[PBEsol] Co3Zn (P-6m2), (11-20) surface, 3.8 Å film: E_vac − E_F = 4.28 eV
[HSE06] monoclinic Ga₄Al₁₉InP₁₂Sb₁₂ (No. 8): lattice parameter a = 11.62 Å, b-axis lattice constant = 16.47 Å, lattice parameter c = 13.67 Å
[vdW-DF] rhombohedral Hf₂InC (hafnium indium carbide) (No. 160), (112̄0)-oriented surface, d_slab = 8.2 Å: density of states N(E) averaged over approximately E_F ± 0.2 eV = 0.650 states/eV per atom
[vdW-DF] (100)-oriented tetragonal SrScPd₂Al surface (No. 119), d_slab = 6.4 Å (remark: doubtful: it includes the strain energy of another functional's geometry): surface energy per unit area = 1.08 J/m²
[HSE06] (100)-oriented monoclinic IrSiTe surface (No. 14), d_slab = 17.3 Å: surface energy per unit area = 0.89 J/m²
[r2SCAN] L12-ordered Au₃Cu, point defect Zn_Au, substituted fraction x = 1/24: density of states N(E) averaged over approximately E_F ± 0.4 eV = 0.289 states/eV per atom
[PBEsol] (010)-oriented orthorhombic ScSbTe surface (No. 62), d_slab = 8.1 Å: density of states N(E) averaged over approximately E_F ± 0.2 eV = 0.338 states/eV per atom
[HSE06] Sr2AgSn5 (I4mm), neutral Sn vacancy (8-fold site), 32-atom cell: density of states N(E) averaged over approximately E_F ± 0.4 eV = 0.352 states/eV per atom
[r2SCAN] orthorhombic Ta₄V₂MnCo₅ (No. 38): E_f = -0.19 eV/atom
[r2SCAN] orthorhombic Sc₆IrCo₅ (No. 65): density of states N(E) averaged over approximately E_F ± 0.4 eV = 0.479 states/eV per atom, DOS spin polarization near E_F = -11.53 %, maximum local spin moment = 1.143 Bohr magnetons
[r2SCAN] (100)-oriented tetragonal YOs₂Si₂ surface (No. 139), d_slab = 6.2 Å: density of states N(E) averaged over approximately E_F ± 0.2 eV = 0.706 states/eV per atom
[r2SCAN] orthorhombic SrCaCuGe₂Si (No. 69), point defect Ca_Sr⁰, cell size N_atoms = 24: density of states N(E) averaged over approximately E_F ± 0.4 eV = 0.209 states/eV per atom
[rVV10] tetragonal Zr₂Si (dizirconium silicide) (No. 139), (100)-oriented surface, d_slab = 9.7 Å: density of states N(E) averaged over approximately E_F ± 0.2 eV = 1.058 states/eV per atom
[LDA] monoclinic ordered Sr₀.₅Ca₀.₅Si₀.₅Ge₀.₅N (No. 6): density of states N(E) averaged over approximately E_F ± 0.4 eV = 0.190 states/eV per atom
[EAM (force field)] (100)-oriented tetragonal CoPtPdNi surface (No. 119), d_slab = 7.5 Å: surface energy per unit area = 2.10 J/m²
[PBEsol] (101̄0)-oriented trigonal NbMo₂ surface (No. 164), d_slab = 7.8 Å: density of states N(E) averaged over approximately E_F ± 0.2 eV = 0.907 states/eV per atom